* polar Pca2₁ Hf0.5Zr0.5O2 containing Co on 3.12% of cation sites together with compensating O-site vacancies on 1.56% of O sites, 0 GPa, Zr16Hf15CoO63 quasirandom supercell, single configuration, single domain, 1-axis on the long axis, 3-axis on the polarization vector as defined from cubic fluorite: DFT (r2SCAN) (remark: not checked against measurements) elastic constant C44 84 GPa, elastic constant C55 79 GPa, elastic constant C66 117 GPa
* polar orthorhombic (Pca21) ZrO2 with uncompensated vacancies on 1.56% of the O sites, (111) film at 0% biaxial strain, Zr32O63 cell, single domain, axis 1 the long one and 3 along the polarization as counted from fluorite: DFT (LDA) (remark: not checked against measurements) elastic constant C44 86 GPa, elastic constant C55 94 GPa, elastic constant C66 131 GPa
* polar orthorhombic (Pca21) ZrO2 with Er on 18.8% of the cation sites and compensating vacancies on 4.69% of the O sites, stress-free, one quasi-random Zr26Er6O61 cell, single domain, axis 1 the long one and 3 along the polarization as counted from fluorite: DFT (PBEsol) (remark: not checked against measurements; the polar phase is strongly distorted; a more distorted form of the stress-free polar phase is lower) elastic constant C44 59 GPa, elastic constant C55 53 GPa, elastic constant C66 71 GPa
* polar orthorhombic (Pca21) Hf0.5Zr0.5O2, (101) film at +2% biaxial strain, one quasi-random Hf16Zr16O64 cell, single domain, axis 1 the long one and 3 along the polarization as counted from fluorite: r2SCAN+rVV10 (remark: not checked against measurements) elastic constant C44 84 GPa, elastic constant C55 75 GPa, elastic constant C66 116 GPa
* orthorhombic Pca2_1 ZrO2 with Y and Ce on 6.25% and 3.12% of the cation sites and compensating V_O on 1.56% of the O sites, 0 GPa, Zr29Y2CeO63 quasirandom supercell, single configuration, single domain, 1-axis on the long axis, 3-axis on the polarization vector as defined from cubic fluorite: DFT (r2SCAN) (remark: not checked against measurements) elastic constant C44 77 GPa, elastic constant C55 71 GPa, elastic constant C66 102 GPa
* HfO2 (Pca2₁) doped with Sn at 12.5% of the cation sublattice, 0 GPa, Hf28Sn4O64 quasirandom supercell, single configuration, single domain, 1-axis on the long axis, 3-axis on the polarization vector as defined from cubic fluorite: DFT (r2SCAN) (remark: not checked against measurements) elastic constant C44 94 GPa, elastic constant C55 76 GPa, elastic constant C66 127 GPa
* polar orthorhombic (Pca21) ZrO2 with Pb on 6.25% of the cation sites and compensating vacancies on 3.12% of the O sites, stress-free, one quasi-random Zr30Pb2O62 cell, single domain, axis 1 the long one and 3 along the polarization as counted from fluorite: DFT (r2SCAN) (remark: not checked against measurements) elastic constant C44 80 GPa, elastic constant C55 73 GPa, elastic constant C66 98 GPa
* HfO2 (Pca2₁) doped with Si at 6.25% of the cation sublattice, (111) film, +1% biaxial strain, Hf30Si2O64 SQS cell, single domain, axis 1 = long axis, axis 3 ∥ P (fluorite reference): DFT (LDA) (remark: not checked against measurements) elastic constant C44 87 GPa, elastic constant C55 51 GPa, elastic constant C66 102 GPa
* polar Pca2₁ phase of HfO2 with 6.25 cat.% V and N on 3.12% of anion sites, 0 GPa, Hf30V2O62N2 quasirandom supercell, single configuration, single domain, 1-axis on the long axis, 3-axis on the polarization vector as defined from cubic fluorite: DFT (LDA) (remark: not checked against measurements) elastic constant C44 90 GPa, elastic constant C55 88 GPa, elastic constant C66 134 GPa
* oxygen-deficient ferroelectric o-phase Hf0.25Zr0.75O2 (Pca2_1), uncompensated, O-site vacancy fraction 1.56%, 0 GPa, Zr24Hf8O63 quasirandom supercell, single configuration, single domain, 1-axis on the long axis, 3-axis on the polarization vector as defined from cubic fluorite: DFT (PBEsol) (remark: not checked against measurements) elastic constant C44 84 GPa, elastic constant C55 87 GPa, elastic constant C66 124 GPa
* orthorhombic Pca2_1 HfO2 with La and Ce on 6.25% and 3.12% of the cation sites and compensating V_O on 1.56% of the O sites, 0 GPa, Hf29La2CeO63 quasirandom supercell, single configuration, single domain, 1-axis on the long axis, 3-axis on the polarization vector as defined from cubic fluorite: hybrid DFT (HSE06) (remark: not checked against measurements) elastic constant C44 89 GPa, elastic constant C55 71 GPa, elastic constant C66 111 GPa
* polar Pca2₁ phase of ZrO2 with 6.25 cat.% Nb and N on 3.12% of anion sites, 0 GPa, Zr30Nb2O62N2 quasirandom supercell, single configuration, single domain, 1-axis on the long axis, 3-axis on the polarization vector as defined from cubic fluorite: r2SCAN+rVV10 (remark: not checked against measurements) elastic constant C44 87 GPa, elastic constant C55 87 GPa, elastic constant C66 123 GPa
* polar orthorhombic (Pca21) HfO2 with Ca on 6.25% of the cation sites and compensating vacancies on 3.12% of the O sites, (001) film at 0% biaxial strain, one quasi-random Hf30Ca2O62 cell, single domain, axis 1 the long one and 3 along the polarization as counted from fluorite: DFT (LDA) (remark: not checked against measurements) elastic constant C44 87 GPa, elastic constant C55 84 GPa, elastic constant C66 117 GPa
* polar Pca2₁ ZrO2 containing Ba on 3.12% of cation sites together with compensating O-site vacancies on 1.56% of O sites, (001) film, -3% biaxial strain, Zr31BaO63 SQS cell, single domain, axis 1 = long axis, axis 3 ∥ P (fluorite reference): DFT (PBEsol) (remark: not checked against measurements) elastic constant C44 83 GPa, elastic constant C55 91 GPa, elastic constant C66 131 GPa
* polar orthorhombic (Pca21) HfO2 with N on 1.56% of the anion sites and F on 1.56% of the anion sites, unstressed Hf32O62NF supercell, single-domain, long axis labelled 1, positive 3 along the polarization relative to the fluorite parent phase: hybrid DFT (HSE06) (remark: not checked against measurements) elastic constant C44 98 GPa, elastic constant C55 91 GPa, elastic constant C66 133 GPa
* polar Pca2₁ ZrO2 containing Ga on 6.25% of cation sites together with compensating O-site vacancies on 1.56% of O sites, (111) film, +2% biaxial strain, Zr30Ga2O63 SQS cell, single domain, axis 1 = long axis, axis 3 ∥ P (fluorite reference): r2SCAN+rVV10 (remark: not checked against measurements) elastic constant C44 67 GPa, elastic constant C55 28 GPa, elastic constant C66 80 GPa
* polar Pca2₁ ZrO2 containing Mn on 9.38% of cation sites together with compensating O-site vacancies on 4.69% of O sites, 0 GPa, Zr29Mn3O61 quasirandom supercell, single configuration, single domain, 1-axis on the long axis, 3-axis on the polarization vector as defined from cubic fluorite: hybrid DFT (HSE06) (remark: not checked against measurements; a more distorted form of the stress-free polar phase is lower) elastic constant C44 65 GPa, elastic constant C55 64 GPa, elastic constant C66 81 GPa
* polar Pca2₁ Hf0.5Zr0.5O2 containing In on 18.8% of cation sites together with compensating O-site vacancies on 4.69% of O sites, 0 GPa, Hf13Zr13In6O61 quasirandom supercell, single configuration, single domain, 1-axis on the long axis, 3-axis on the polarization vector as defined from cubic fluorite: DFT (LDA) (remark: not checked against measurements; the polar phase is strongly distorted; a more distorted form of the stress-free polar phase is lower) elastic constant C44 65 GPa, elastic constant C55 63 GPa, elastic constant C66 83 GPa
* polar orthorhombic (Pca21) ZrO2 with In on 12.5% of the cation sites and Ta on 12.5% of the cation sites, stress-free, one quasi-random Zr24In4Ta4O64 cell, single domain, axis 1 the long one and 3 along the polarization as counted from fluorite: r2SCAN+rVV10 (remark: not checked against measurements) elastic constant C44 84 GPa, elastic constant C55 81 GPa, elastic constant C66 118 GPa
* polar orthorhombic (Pca21) Hf0.75Zr0.25O2 with Sr on 6.25% of the cation sites and compensating vacancies on 3.12% of the O sites, stress-free, one quasi-random Hf23Zr7Sr2O62 cell, single domain, axis 1 the long one and 3 along the polarization as counted from fluorite: r2SCAN+rVV10 (remark: not checked against measurements) elastic constant C44 90 GPa, elastic constant C55 81 GPa, elastic constant C66 110 GPa
* ZrO2 (Pca2₁) doped with Ge at 6.25% of the cation sublattice, (111) film, 0% biaxial strain, Zr30Ge2O64 SQS cell, single domain, axis 1 = long axis, axis 3 ∥ P (fluorite reference): DFT (PBEsol) (remark: not checked against measurements) elastic constant C44 76 GPa, elastic constant C55 63 GPa, elastic constant C66 100 GPa
* orthorhombic Pca2_1 ZrO2 with Gd and Ga on 3.12% and 3.12% of the cation sites and compensating V_O on 1.56% of the O sites, 0 GPa, Zr30GdGaO63 quasirandom supercell, single configuration, single domain, 1-axis on the long axis, 3-axis on the polarization vector as defined from cubic fluorite: DFT (LDA) (remark: not checked against measurements) elastic constant C44 72 GPa, elastic constant C55 72 GPa, elastic constant C66 112 GPa
* polar Pca2₁ Hf0.5Zr0.5O2 containing La on 12.5% of cation sites together with compensating O-site vacancies on 3.12% of O sites, 0 GPa, Hf14Zr14La4O62 quasirandom supercell, single configuration, single domain, 1-axis on the long axis, 3-axis on the polarization vector as defined from cubic fluorite: DFT (r2SCAN) (remark: not checked against measurements) elastic constant C44 68 GPa, elastic constant C55 57 GPa, elastic constant C66 77 GPa
* polar Pca2₁ ZrO2 containing Ba on 6.25% of cation sites together with compensating O-site vacancies on 3.12% of O sites, 0 GPa, Zr30Ba2O62 quasirandom supercell, single configuration, single domain, 1-axis on the long axis, 3-axis on the polarization vector as defined from cubic fluorite: DFT (LDA) (remark: not checked against measurements) elastic constant C44 82 GPa, elastic constant C55 79 GPa, elastic constant C66 102 GPa
* polar orthorhombic (Pca21) HfO2 with Ti on 6.25% of the cation sites, stress-free, one quasi-random Hf30Ti2O64 cell, single domain, axis 1 the long one and 3 along the polarization as counted from fluorite: DFT (r2SCAN) (remark: not checked against measurements) elastic constant C44 93 GPa, elastic constant C55 82 GPa, elastic constant C66 131 GPa
* oxygen-deficient ferroelectric o-phase HfO2 (Pca2_1), uncompensated, O-site vacancy fraction 3.12%, single-domain (111)-oriented film, -2% biaxial strain, Hf32O62 supercell, axis 1 along the long axis, axis 3 along the polarization referenced to fluorite: r2SCAN+rVV10 (remark: not checked against measurements) elastic constant C44 102 GPa, elastic constant C55 110 GPa, elastic constant C66 152 GPa
* Al,V-codoped polar orthorhombic ZrO2 (Pca2₁) with 9.38% Al and 9.38% V on the cation sites, 0 GPa, Zr26Al3V3O64 quasirandom supercell, single configuration, single domain, 1-axis on the long axis, 3-axis on the polarization vector as defined from cubic fluorite: r2SCAN+rVV10 (remark: not checked against measurements; the polar phase is strongly distorted) elastic constant C44 66 GPa, elastic constant C55 36 GPa, elastic constant C66 71 GPa
* Hf0.5Zr0.5O2 (Pca2₁) doped with C at 3.12% of the cation sublattice, 0 GPa, Zr16Hf15CO64 quasirandom supercell, single configuration, single domain, 1-axis on the long axis, 3-axis on the polarization vector as defined from cubic fluorite: DFT (r2SCAN) (remark: not checked against measurements) elastic constant C44 83 GPa, elastic constant C55 81 GPa, elastic constant C66 116 GPa
* polar orthorhombic (Pca21) ZrO2 with Si on 3.12% of the cation sites, stress-free, one quasi-random Zr31SiO64 cell, single domain, axis 1 the long one and 3 along the polarization as counted from fluorite: DFT (LDA) (remark: not checked against measurements) elastic constant C44 80 GPa, elastic constant C55 80 GPa, elastic constant C66 116 GPa
* polar Pca2₁ ZrO2 containing Tm on 12.5% of cation sites together with compensating O-site vacancies on 3.12% of O sites, 0 GPa, Zr28Tm4O62 quasirandom supercell, single configuration, single domain, 1-axis on the long axis, 3-axis on the polarization vector as defined from cubic fluorite: DFT (r2SCAN) (remark: not checked against measurements; the polar phase is strongly distorted) elastic constant C44 48 GPa, elastic constant C55 62 GPa, elastic constant C66 77 GPa
* polar orthorhombic (Pca21) HfO2 with Al on 6.25% of the cation sites and compensating vacancies on 1.56% of the O sites, (001) film at 0% biaxial strain, one quasi-random Hf30Al2O63 cell, single domain, axis 1 the long one and 3 along the polarization as counted from fluorite: DFT (PBEsol) (remark: not checked against measurements) elastic constant C44 70 GPa, elastic constant C55 59 GPa, elastic constant C66 102 GPa
* polar Pca2₁ HfO2 containing Mg on 3.12% of cation sites together with compensating O-site vacancies on 1.56% of O sites, (001) film, +2% biaxial strain, Hf31MgO63 SQS cell, single domain, axis 1 = long axis, axis 3 ∥ P (fluorite reference): DFT (PBEsol) (remark: not checked against measurements) elastic constant C44 79 GPa, elastic constant C55 64 GPa, elastic constant C66 101 GPa